Computed values

crystal & space group & system & theory & result \\
\hline
monoclinic YSc$_{2}$Al$_{3}$N$_{6}$ & Cm & - & PET-MAD-S 1.6 (machine-learned potential) & maximum zone-centre vibrational frequency of the computational cell 770.5 cm⁻¹; mixing energy relative to YSc$_{5}$N$_{6}$ and YAl$_{5}$N$_{6}$ in the C2/m structure 100.0 meV atom⁻¹ \\
rhombohedral AsSbSeTe$_{2}$ & R3m & two-dimensional crystal, 1 layer & PET-OMAD-S+D3(BJ) (machine-learned potential) & energy of cleavage 0.75 J/m2 \\